Computed values

| Formula | Case | Theory | Remark | Core-level Sn 3d5/2 binding-energy shift (relative to Sn bonded to 4 O in gaseous Sn(OMe)4) [eV] |
|---|---|---|---|---|
| hydroxyl-covered wurtzite-type ZnO(0001) bearing 5.6 bridge-bonded OH groups per square nanometer | Sn atom (in C2H7O3Sn; bonded to 3 O, and to 2 O of the surface) of the adsorbed product of the step O-Sn(OMe)3* + H2O → O-Sn(OH)(OMe)2* + MeOH (earlier: Sn(OMe)4 monomer binds at O-H and loses OMe as MeOH), coverage 0.92 per nm² | HSE06 ΔSCF on r2SCAN+rVV10 geometries | not checked against measurements; the slab has an unscreened polarization field; the product may have lower forms | -3.11 |